crystal & symmetry & case & method & remark & result \\
\hline
Al7O23P5 & C2 & - & HSE06 hybrid DFT & - & computed band-gap energy 6.9 eV \\
Y5LaCa2Te8 & R-3m & - & r2SCAN+rVV10 & - & spectral bandwidth of optical hyperbolicity 0.00 eV; chroma in the L*a*b* color space 16; L* colour parameter 44; colour coordinate a* 14; CIELAB yellow-blue coordinate b* -7; smallest principal plasma frequency ħω_p 2.33 eV \\
CdIn2PbP4 & I-4 & (001) surface & r2SCAN+rVV10 & may be polar & E_surf 0.9 J/m2 \\
Cd4SeS3 & R3m & wavelength: 405, thickness: 500, diameter: 20, bias: 1.2, gap: HSE06, bands: semilocal & a photodiode's simulation (drift-diffusion, with HSE06's gap and AMSET on r2SCAN's bands) & - & photodiode cut-off frequency 38.27 GHz; quantum efficiency at a wavelength of 405 nm 99 %; bandwidth-efficiency product 37.91 GHz; photodiode saturation current density 5516.8 A/cm² \\
wurtzite LaN & - & - & r2SCAN meta-GGA & - & minimum principal converse piezoelectric coefficient d with the field along the polar axis -29.3 pC/N; k²_max (thickness-shear mode) 31.7 %; maximum effective transverse piezoelectric coefficient e31,f 2.12 C m⁻²; (e31,f²/ε)_max 19.6 GPa \\
Nb2LiRbSe4 & P-3m1 & - & r2SCAN+rVV10 & - & computed minimum vertical gap between the valence and conduction bands 1.32 eV \\
Cd17Ge2Te17 & Pmm2 & gap: HSE06, wavelength: 589, thickness: 500 & an independent-particle absorption spectrum with spin-orbit coupling (r2SCAN, with HSE06's shift) & - & computed absorption onset relative to the band gap with spin–orbit coupling 0.00 eV; real part of the complex refractive index at 589 nm including spin-orbit effects 3.24; SOC-included refractive-index anisotropy Δn at 589 nm 0.146 \\
SrCaIn4Sb2As2 & P21/m & - & HSE06+D3 & - & computed band-gap energy 0.5 eV \\
LiAu2 & R-3m & (01-15) surface & r2SCAN+rVV10 & - & E_surf 1.1 J/m2 \\
CuAsTeSe & P21/m & - & r2SCAN+rVV10 & - & volume 25 A^3/atom \\
NiSc3C4 & Immm & spin-orbit: if heavy & r2SCAN meta-GGA & - & r2SCAN resistivity of a square wire of width 8 nm at 300 K, including any spin-orbit correction 33.8 μΩ·cm \\
RbNaN6 & Pnma & - & PBE0 & - & PBE0 band gap 6.03 eV \\
Zr2(BO4)(AsO4) & I-4m2 & - & HSE06 hybrid DFT & - & computed band-gap energy 5.0 eV \\
RbCuSe & P-6m2 & (11-22) surface & r2SCAN+rVV10 & - & IP 2.9 eV \\
Mn3Be2O8 & R-3m & - & r2SCAN+U & - & shear modulus of elasticity 114 GPa; elastic modulus 281 GPa \\
TlLa2NbMo2O12 & P-1 & - & r2SCAN meta-GGA & - & E_form -2.8 eV/atom \\